First-principles data

## low-density non-crystalline InGaZnO4 (mass density 4.75 g/cm³), Ga atom (neighbours O at 1.82, 1.88 and 1.91 Å; H at 1.55 Å; nearest metal Zn at 2.96 Å; 1.55 Å from the defect) at an O vacancy holding one H (charge -1; as H on metal; the missing O was bonded to 2 In and 1 Ga; nearest metals Ga at 1.7 Å, In at 2.6 Å, Ga at 3.2 Å, Zn at 3.3 Å and In at 3.5 Å)
HSE06 on r2SCAN geometries results
remark: such values missed their lab check; a learned potential made the glass; it may ionize in a larger cell; metals trap two of the electrons, and in HSE06 such forms are almost never as stable as charge +1
⁷¹Ga QCC (C_Q): -27.8 MHz
asymmetry parameter of the nuclear quadrupole interaction: 0.09

## amorphous SiO2 with 4.1 OH per nm², reaction [C2H3O2]* + Zr(NMe2)4 → NMe2* + [C2H3O2]Zr(NMe2)3 (Zr(NMe2)4 = tetrakis(dimethylamido)zirconium) at a full inhibitor layer of acetic acid (bound by AcOH + OH* → C2H3O2* + H2O; 3.4 per nm²), 1.45 nm² cell
optB88-vdW//r2SCAN+rVV10 results
remark: not checked against measurements; one patch of a glass that a learned potential made; the slab has a lower form
E(adsorbed products) − E(separated reactants): -1.80 eV
ΔE_rxn (separated reactants → separated products): -0.54 eV